Computed values

r²SCAN on r²SCAN+rVV10 geometries gives a C atom (bonded to 3 H and C; one of 4 alike) of intact adsorbed Si(OEt)4 on pristine molybdenum (110) substrate (adsorption density 0.89 nm⁻²) (remark: partly dissociated, with a bond stretched by over 18%) a ground-state partial charge on C from Bader analysis of 0.02 e and an initial-state C 1s CLS range over like atoms (max − min) of 0.35 eV.
r2SCAN predicts that an In atom (with a share of the trapped electrons; neighbours O at 2.11, 2.14, 2.26 and 2.35 Å; H at 2.25 Å; nearest metal In at 2.90 Å; 1.99 Å from the defect) at an O vacancy holding one H (charge -1; as H on metal; the missing O was bonded to 4 In; nearest metals In at 1.8 Å, In at 2.0 Å, In at 2.6 Å, In at 2.8 Å and In at 3.4 Å) in non-crystalline In–Ga–Zn oxide with [In]:[Ga]:[Zn] = 4:1:1 (remark: such values missed their lab check, which had only other elements; a learned potential made the glass; it may ionize in a larger cell; metals trap two of the electrons, and in HSE06 such forms are almost never as stable as charge +1; the sign means little, as η is near 1) has a nuclear quadrupole interaction constant C_Q(¹¹⁵In) of 109 MHz and an asymmetry parameter η of the electric field gradient tensor of 0.98.
r²SCAN+rVV10 gives a free-standing wurtzite (P6_3mc) ZnO(0001) slab with 5 cation layers (bare, faces named by its polarization as cut) (remark: not checked against measurements; the film left that phase as it relaxed, and what it became depends on the search; the k-mesh can miss a band edge) an ionisation potential at the positive polar surface of 5.29 eV, an IE of the P⁻ face of 5.31 eV, an electron affinity of the positive polar surface of 3.71 eV, an E_vac − E_CBM at the negative polar face of 3.73 eV and a calculated band gap E_g (counting any surface states) of 1.58 eV.
ωB97M-V//ωB97X-D3(BJ) gives Br⁻ formation from gas-phase GeOBr2⁻ by neutral loss of GeOBr (remark: not checked against measurements) a D(0 K) of 2.05 eV.